monoclinic hafnia (P2$_{1}$/c), pair made of a Sr-on-Hf substitution and Li in an interstitial position, charge 0, spin 1/2, about C1 symmetry, nucleus: Hf with 7 O at 2.02 to 2.70 Å and 1 Li at 2.57 Å, 2.7 Å from the atom with the most spin by PBEsol on HSE06 geometries (remark: this charge is never the stable one; the isotropic part lacks core polarization) → isotropic hyperfine coupling constant of ¹⁷⁷Hf -11.1 MHz, dipolar ¹⁷⁷Hf hyperfine coupling constant T (A∥ = a$_{iso}$ + 2T) -0.20 MHz